Relaxed structures from a DFT study of SiMe3Cl adsorbed on α-quartz SiO2(10-10) with 7.6 vicinal silanols per nm²

They can include metastable forms and reference structures, such as a clean host or a free molecule. Learned potentials proposed many of the starting structures, and made any amorphous part.

A slab (C3ClH29O70Si31), relaxed in r2SCAN+rVV10 with the first 50 atoms held:
134
Lattice="11.1211 0 0 0.9374 11.7659 0 0 0 30" pbc="T T F"
O 2.27 1.44 5
O 9.13 3.794 5
O 4.869 6.147 5
O 11.729 8.5 5
O 7.468 10.853 5
H 1.326 1.627 5.058
H 8.186 3.98 5.058
H 3.925 6.333 5.058
H 10.785 8.686 5.058
H 6.524 11.04 5.058
H 9.507 0.821 5.15
H 5.245 3.174 5.15
H 0.985 5.527 5.15
H 7.845 7.88 5.15
H 3.584 10.234 5.15
O 10.154 1.363 5.607
O 5.894 3.716 5.607
O 1.633 6.069 5.607
O 8.493 8.422 5.607
O 4.232 10.776 5.607
Si 2.844 0.477 6.166
Si 9.704 2.83 6.166
Si 5.443 5.183 6.166
Si 1.182 7.536 6.166
Si 8.042 9.889 6.166
O 4.239 1.069 6.729
O 11.099 3.422 6.729
O 6.838 5.776 6.729
O 2.577 8.129 6.729
O 9.437 10.482 6.729
O 1.736 0.404 7.335
O 8.596 2.757 7.335
O 4.335 5.111 7.335
O 11.195 7.464 7.335
O 6.935 9.817 7.335
O 6.589 1.14 7.897
O 2.328 3.493 7.897
O 9.188 5.846 7.897
O 4.928 8.199 7.897
O 11.788 10.553 7.897
Si 5.005 1.33 8.123
Si 0.744 3.684 8.123
Si 7.604 6.037 8.123
Si 3.343 8.39 8.123
Si 10.203 10.743 8.123
Si 8.002 1.723 8.425
Si 3.741 4.076 8.425
Si 10.601 6.429 8.425
Si 6.34 8.782 8.425
Si 2.079 11.135 8.425
O 4.745 2.836 8.65
O 9.006 0.483 8.653
O 0.482 5.189 8.653
O 7.343 7.542 8.653
O 3.082 9.895 8.651
O 4.454 0.285 9.228
O 11.322 2.634 9.219
O 7.053 4.99 9.222
O 2.791 7.343 9.219
O 9.621 9.69 9.2
O 0.952 0.154 9.82
O 7.809 2.508 9.818
O 3.544 4.864 9.816
O 10.388 7.212 9.816
O 6.128 9.565 9.818
Si 0.655 1.634 10.397
Si 7.47 3.976 10.403
Si 3.198 6.33 10.404
Si 10.029 8.68 10.387
Si 5.822 11.039 10.41
O 2.002 2.203 11.095
O 8.794 4.544 11.146
O 11.343 9.273 11.115
O 7.176 11.6 11.1
O 4.511 6.893 11.167
O 10.553 1.547 11.44
O 6.212 3.85 11.405
O 1.923 6.204 11.387
O 8.774 8.547 11.392
O 4.6 10.936 11.458
O 2.614 9.315 12.223
O 9.536 11.731 12.269
O 4.307 2.293 12.418
O 11.141 4.648 12.409
O 6.857 7.009 12.412
Si 7.016 0.199 12.464
Si 2.72 2.553 12.502
Si 9.551 4.894 12.528
Si 5.268 7.247 12.548
Si 1.046 9.596 12.459
Si 10.038 0.606 12.652
Si 5.764 2.955 12.681
Si 1.477 5.316 12.666
Si 8.318 7.666 12.676
Si 4.027 10.008 12.659
O 6.809 1.742 12.879
O 2.526 4.108 12.868
O 9.353 6.449 12.898
O 5.052 8.793 12.942
O 12 11.146 12.869
O 2.113 1.614 13.694
O 8.998 3.936 13.733
O 11.644 8.64 13.684
O 7.411 11.005 13.669
O 4.734 6.275 13.752
H 1.182 1.708 13.947
H 2.668 0.005 13.977
O 10.106 1.459 14.024
H 9.68 2.341 14.021
O 5.923 3.847 14.02
H 8.061 3.992 13.984
H 5.477 4.72 14.032
O 1.632 6.205 14.008
H 3.794 6.311 13.995
H 1.215 7.092 13.998
O 8.466 8.568 14.008
H 10.715 8.704 13.954
H 8.045 9.455 13.987
O 3.905 10.841 14.026
H 6.901 11.438 14.377
H 5.583 9.409 15.485
Cl 5.093 0.943 15.959
H 7.082 9.515 16.426
H 3.086 11.031 16.392
C 5.992 9.554 16.486
H 5.667 8.713 17.105
Si 5.398 11.146 17.23
C 3.551 11.248 17.353
H 2.294 0.472 17.682
H 3.187 10.518 18.081
H 7.301 11.493 18.77
C 6.214 11.487 18.866
H 4.967 0.687 19.268
H 5.943 10.716 19.591

A slab (C3ClH29O70Si31), relaxed in r2SCAN+rVV10 with the first 50 atoms held:
134
Lattice="11.1211 0 0 0.9374 11.7659 0 0 0 30" pbc="T T F"
O 2.27 1.44 5
O 9.13 3.794 5
O 4.869 6.147 5
O 11.729 8.5 5
O 7.468 10.853 5
H 1.326 1.627 5.058
H 8.186 3.98 5.058
H 3.925 6.333 5.058
H 10.785 8.686 5.058
H 6.524 11.04 5.058
H 9.507 0.821 5.15
H 5.245 3.174 5.15
H 0.985 5.527 5.15
H 7.845 7.88 5.15
H 3.584 10.234 5.15
O 10.154 1.363 5.607
O 5.894 3.716 5.607
O 1.633 6.069 5.607
O 8.493 8.422 5.607
O 4.232 10.776 5.607
Si 2.844 0.477 6.166
Si 9.704 2.83 6.166
Si 5.443 5.183 6.166
Si 1.182 7.536 6.166
Si 8.042 9.889 6.166
O 4.239 1.069 6.729
O 11.099 3.422 6.729
O 6.838 5.776 6.729
O 2.577 8.129 6.729
O 9.437 10.482 6.729
O 1.736 0.404 7.335
O 8.596 2.757 7.335
O 4.335 5.111 7.335
O 11.195 7.464 7.335
O 6.935 9.817 7.335
O 6.589 1.14 7.897
O 2.328 3.493 7.897
O 9.188 5.846 7.897
O 4.928 8.199 7.897
O 11.788 10.553 7.897
Si 5.005 1.33 8.123
Si 0.744 3.684 8.123
Si 7.604 6.037 8.123
Si 3.343 8.39 8.123
Si 10.203 10.743 8.123
Si 8.002 1.723 8.425
Si 3.741 4.076 8.425
Si 10.601 6.429 8.425
Si 6.34 8.782 8.425
Si 2.079 11.135 8.425
O 9.005 0.483 8.651
O 4.743 2.835 8.652
O 0.483 5.189 8.652
O 7.344 7.543 8.651
O 3.084 9.895 8.652
O 4.453 0.281 9.217
O 11.309 2.636 9.219
O 7.053 4.991 9.22
O 2.773 7.34 9.209
O 9.652 9.698 9.226
O 0.943 0.153 9.817
O 7.803 2.511 9.817
O 3.535 4.861 9.816
O 10.399 7.214 9.818
O 6.146 9.566 9.818
Si 0.598 1.621 10.401
Si 7.46 3.978 10.405
Si 3.184 6.329 10.395
Si 10.074 8.684 10.409
Si 5.82 11.039 10.397
O 1.917 2.19 11.147
O 4.5 6.915 11.128
O 11.41 9.256 11.128
O 7.155 11.61 11.118
O 8.774 4.543 11.164
O 10.454 1.49 11.395
O 6.186 3.858 11.39
O 1.927 6.197 11.397
O 8.832 8.566 11.432
O 4.575 10.928 11.415
O 6.872 6.975 12.305
O 4.275 2.288 12.384
O 11.126 4.653 12.402
O 2.644 9.366 12.356
O 9.48 11.705 12.419
Si 6.955 0.203 12.508
Si 2.687 2.539 12.522
Si 9.539 4.898 12.542
Si 5.294 7.246 12.492
Si 1.058 9.61 12.502
Si 10.002 0.608 12.677
Si 5.724 2.969 12.663
Si 1.465 5.312 12.676
Si 8.304 7.659 12.671
Si 4.097 10.021 12.669
O 6.775 1.761 12.868
O 2.499 4.094 12.892
O 9.338 6.448 12.926
O 5.128 8.801 12.882
O 11.977 11.159 12.89
O 2.14 1.583 13.73
O 9.002 3.93 13.748
O 4.75 6.294 13.705
O 11.645 8.644 13.708
O 7.297 11.04 13.717
H 6.355 11.115 13.947
H 2.847 0.013 14.026
O 10.155 1.505 14.011
H 1.209 1.648 13.995
H 9.716 2.382 14.021
O 5.856 3.849 14.009
H 8.074 3.985 14.024
H 5.433 4.733 14.015
O 1.615 6.201 14.015
H 3.823 6.365 13.983
H 1.187 7.082 14.022
O 8.307 8.529 14.025
H 7.89 9.413 14.001
O 4.223 10.903 14.017
H 10.806 8.853 14.139
H 9.687 10.619 14.969
H 7.287 1.569 15.489
H 11.118 11.124 15.885
C 10.136 10.657 15.965
H 10.256 9.636 16.335
H 8.722 2.121 16.371
C 7.776 1.585 16.467
H 6.869 10.57 16.453
Si 9.007 11.624 17.091
H 7.138 2.144 17.155
C 7.42 10.704 17.386
H 7.618 9.715 17.803
H 6.776 11.241 18.086
Cl 9.043 0.027 18.92

A slab (C3ClH29O70Si31), relaxed in r2SCAN+rVV10 with the first 50 atoms held:
134
Lattice="11.1211 0 0 0.9374 11.7659 0 0 0 30" pbc="T T F"
O 2.27 1.44 5
O 9.13 3.794 5
O 4.869 6.147 5
O 11.729 8.5 5
O 7.468 10.853 5
H 1.326 1.627 5.058
H 8.186 3.98 5.058
H 3.925 6.333 5.058
H 10.785 8.686 5.058
H 6.524 11.04 5.058
H 9.507 0.821 5.15
H 5.245 3.174 5.15
H 0.985 5.527 5.15
H 7.845 7.88 5.15
H 3.584 10.234 5.15
O 10.154 1.363 5.607
O 5.894 3.716 5.607
O 1.633 6.069 5.607
O 8.493 8.422 5.607
O 4.232 10.776 5.607
Si 2.844 0.477 6.166
Si 9.704 2.83 6.166
Si 5.443 5.183 6.166
Si 1.182 7.536 6.166
Si 8.042 9.889 6.166
O 4.239 1.069 6.729
O 11.099 3.422 6.729
O 6.838 5.776 6.729
O 2.577 8.129 6.729
O 9.437 10.482 6.729
O 1.736 0.404 7.335
O 8.596 2.757 7.335
O 4.335 5.111 7.335
O 11.195 7.464 7.335
O 6.935 9.817 7.335
O 6.589 1.14 7.897
O 2.328 3.493 7.897
O 9.188 5.846 7.897
O 4.928 8.199 7.897
O 11.788 10.553 7.897
Si 5.005 1.33 8.123
Si 0.744 3.684 8.123
Si 7.604 6.037 8.123
Si 3.343 8.39 8.123
Si 10.203 10.743 8.123
Si 8.002 1.723 8.425
Si 3.741 4.076 8.425
Si 10.601 6.429 8.425
Si 6.34 8.782 8.425
Si 2.079 11.135 8.425
O 9.006 0.483 8.652
O 4.745 2.836 8.651
O 0.482 5.188 8.653
O 7.343 7.541 8.653
O 3.082 9.895 8.652
O 4.443 0.283 9.22
O 11.318 2.634 9.217
O 7.051 4.989 9.222
O 2.792 7.341 9.218
O 9.632 9.691 9.206
O 0.95 0.154 9.82
O 7.811 2.506 9.819
O 3.544 4.863 9.817
O 10.393 7.213 9.816
O 6.132 9.568 9.817
Si 0.648 1.633 10.395
Si 7.477 3.975 10.401
Si 3.208 6.333 10.403
Si 10.045 8.683 10.393
Si 5.821 11.044 10.405
O 1.991 2.205 11.098
O 8.809 4.546 11.126
O 11.363 9.27 11.122
O 7.181 11.628 11.07
O 4.528 6.896 11.15
O 10.542 1.543 11.435
O 6.234 3.84 11.42
O 1.941 6.215 11.396
O 8.789 8.557 11.398
O 4.612 10.939 11.466
O 2.628 9.338 12.257
O 9.524 11.735 12.285
O 4.305 2.29 12.401
O 11.156 4.64 12.387
O 6.873 6.999 12.395
Si 6.997 0.19 12.455
Si 2.719 2.553 12.498
Si 9.569 4.896 12.505
Si 5.284 7.247 12.534
Si 1.056 9.6 12.474
Si 10.03 0.609 12.652
Si 5.76 2.948 12.687
Si 1.487 5.317 12.665
Si 8.33 7.661 12.67
Si 4.054 10.016 12.682
O 6.787 1.722 12.915
O 2.534 4.109 12.868
O 9.374 6.449 12.879
O 5.072 8.789 12.932
O 11.988 11.15 12.881
O 7.374 10.947 13.605
O 2.121 1.617 13.697
O 9.01 3.943 13.713
O 4.747 6.268 13.731
O 11.647 8.643 13.694
O 10.098 1.471 14.021
H 1.19 1.709 13.951
H 9.684 2.358 14.005
O 5.898 3.841 14.027
H 8.081 4.031 13.981
H 5.461 4.719 14.023
O 1.617 6.197 14.013
H 3.815 6.327 13.998
H 1.205 7.087 14.004
O 8.47 8.545 14.014
H 10.719 8.712 13.968
H 8.044 9.429 13.981
O 3.972 10.849 14.05
H 3.629 11.762 14.015
H 6.874 11.293 14.365
H 9.518 11.091 15.247
H 7.657 2.25 15.434
C 9.475 10.973 16.33
Cl 5.457 0.082 16.439
C 7.813 2.193 16.512
H 9.146 9.957 16.553
H 8.854 2.45 16.722
H 10.492 11.098 16.712
H 7.165 2.936 16.98
Si 7.422 0.479 17.097
C 7.379 0.335 18.947
H 8.031 11.095 19.258
H 8.365 0.552 19.365
H 6.666 1.039 19.38
